Relaxed structures from a DFT study of Ag on Zn's site next to interstitial H in ZnO (P63mc)

They can include metastable forms, forms that only their symmetry keeps from distorting, and reference structures, such as a clean host or a free molecule. Many lattices were held, and may come from another functional. Learned potentials proposed many of the starting structures, and made any amorphous part.

A supercell with the defect (1 Ag, 1 H, 70 O and 69 Zn atoms, charge +1, net moment 1 μB), relaxed in HSE06:
141
Lattice="0 11.2078 -5.2115 8.0885 -8.4059 -5.2115 -8.0885 -8.4059 -5.2115" pbc="T T T"
O 0.006 -9.341 -13.657
O 0.006 -3.738 -13.675
Zn 0.018 -7.468 -13.04
Zn -1.602 -4.681 -13.03
Zn 1.618 -4.67 -13.032
Zn -3.209 -1.902 -13.029
Zn 0.01 -1.877 -13.02
Zn 3.226 -1.877 -13.02
O -0.006 -13.066 -11.05
O 1.618 -10.285 -11.057
O -3.208 -7.48 -11.054
O 0.016 -7.48 -11.067
O 3.22 -7.48 -11.067
O -1.606 -4.673 -11.055
O 1.618 -4.675 -11.062
O -3.23 -1.852 -11.056
O -4.849 0.934 -11.058
O -1.61 -10.273 -11.046
O 0.009 -1.869 -11.043
O 3.226 -1.869 -11.043
O -1.608 0.938 -11.045
O 1.618 0.929 -11.032
O 4.844 0.938 -11.045
Zn -6.471 1.87 -10.466
Zn -0.03 -14.933 -10.429
Zn -1.63 -12.134 -10.41
Zn 1.618 -12.142 -10.414
Zn 0.011 -9.339 -10.424
Zn -1.587 -6.539 -10.424
Zn 1.618 -6.538 -10.422
Zn -3.209 -3.719 -10.437
Zn 0.008 -3.737 -10.422
Zn 3.227 -3.737 -10.422
Zn -4.851 -0.943 -10.417
Zn -1.607 -0.932 -10.426
Zn 1.618 -0.933 -10.395
Zn 4.842 -0.932 -10.426
Zn -3.225 1.858 -10.41
Zn 0.008 1.865 -10.399
Zn 3.228 1.865 -10.399
Zn 6.46 1.859 -10.41
O -1.548 -6.535 -8.45
O -4.544 -6.405 -8.463
O -3.16 -3.661 -8.463
O 6.395 -3.661 -8.463
O -6.471 1.884 -8.497
O -4.859 4.668 -8.463
O -1.609 -12.151 -8.438
O 1.618 -12.148 -8.442
O -3.211 -9.358 -8.441
O 0.015 -9.345 -8.445
O 3.22 -9.345 -8.445
O 1.618 -6.531 -8.449
O 4.783 -6.535 -8.45
O -6.471 -3.766 -8.435
O 0.014 -3.725 -8.446
O 3.221 -3.724 -8.446
O -4.859 -0.935 -8.446
O -1.6 -0.909 -8.45
O 1.618 -0.913 -8.404
O 4.836 -0.909 -8.449
O -3.248 1.861 -8.442
O 0.006 1.871 -8.413
O 3.229 1.872 -8.413
O 6.483 1.861 -8.442
O -1.63 4.649 -8.441
O 4.866 4.649 -8.441
O 1.618 4.661 -8.438
Zn -4.717 -10.396 -7.791
Zn -1.577 -10.29 -7.808
Zn 1.618 -10.289 -7.8
Zn 4.812 -10.29 -7.808
Zn -3.103 -7.515 -7.779
Zn 0.037 -7.486 -7.802
Zn 3.198 -7.486 -7.802
Zn -1.593 -4.673 -7.826
Zn 1.618 -4.671 -7.821
Zn 4.828 -4.673 -7.826
Zn -4.747 -4.518 -7.793
Zn -6.471 -1.866 -7.816
Zn -0.007 -1.867 -7.824
Zn 3.242 -1.867 -7.824
Zn -3.214 -1.811 -7.81
Zn 6.449 -1.811 -7.809
Zn -4.871 0.937 -7.828
Zn -1.625 0.947 -7.822
Zn 4.86 0.947 -7.821
Zn 1.618 0.951 -7.778
Zn -3.251 3.725 -7.819
Zn -0.003 3.746 -7.816
Zn 3.238 3.745 -7.816
Zn -1.644 6.504 -7.818
Zn 1.618 6.521 -7.816
O -6.471 -7.439 -5.907
O -3.222 -7.485 -5.822
O 0.006 -7.481 -5.825
O 3.23 -7.481 -5.825
O 6.458 -7.485 -5.822
O -4.847 -4.66 -5.839
O -1.625 -4.677 -5.845
O 1.618 -4.674 -5.841
O 4.861 -4.677 -5.845
O -3.243 -1.867 -5.835
O -0.01 -1.869 -5.832
O 3.245 -1.869 -5.832
O -1.646 0.926 -5.843
O -3.247 3.733 -5.843
O -0.01 3.758 -5.832
O 3.246 3.758 -5.832
O 1.618 6.542 -5.837
O -1.623 6.554 -5.845
O -0.004 9.34 -5.846
O 1.618 0.967 -5.743
Zn 1.618 -0.942 -5.305
Zn -4.822 -6.527 -5.217
Zn -1.604 -6.538 -5.204
Zn 1.618 -6.538 -5.204
Zn 4.839 -6.538 -5.204
Zn -0.003 -3.751 -5.23
Zn 3.239 -3.751 -5.23
Zn -3.223 -3.728 -5.199
Zn -4.864 -0.933 -5.212
Zn -1.631 -0.935 -5.213
Zn 4.866 -0.935 -5.212
Zn -3.265 1.867 -5.213
Zn -0.07 1.896 -5.244
Zn 3.305 1.895 -5.243
Zn -1.644 4.687 -5.226
Zn 1.618 4.674 -5.215
Zn -0.002 7.463 -5.205
O 1.617 -1.202 -3.264
O -0.31 2.002 -3.253
O -0.017 -3.797 -3.25
O 3.252 -3.797 -3.25
O -3.244 -3.745 -3.226
O -1.642 -0.952 -3.23
H 1.617 -0.356 -2.794
Ag 1.617 1.693 -2.741
Zn -0.137 -1.99 -2.579
Zn -1.75 0.891 -2.568
Zn -0.106 3.887 -2.582
